DFT results

r2SCAN meta-GGA gives the cerium neptunium oxide Ce$_{4}$NpO$_{10}$ (I4/mmm) an in-plane (ab) hole effective mass of 4.3 m_0.